Simulation summary

r2SCAN meta-GGA predicts that AlPaGeO₆ (P3̄1c, #163) has a Vzz(Ge) of 0.96 ×10²¹ V/m², a Ge-site field-gradient asymmetry parameter of 0.00, a Ge quadrupolar coupling constant CQ (absolute value) of 4.57 MHz, a highest ν_NQR(Ge) of 0.761 MHz, a Vzz(O) of 5.64 ×10²¹ V/m² and an O-site field-gradient asymmetry parameter of 0.92.

Experimentally, Y3Sc2Ga3O12 (Ia-3d) has a density of 5.2 g/cm³ (garnet, single crystal, undoped). r2SCAN meta-GGA gives Y₃Sc₂Ga₃O₁₂ (YSGG) (Ia3̄d, #230) a ΔE_hull of 0.0 meV per atom, an atomization energy per atom of 6.41 eV per atom and a calculated density of 5.18 g cm⁻³.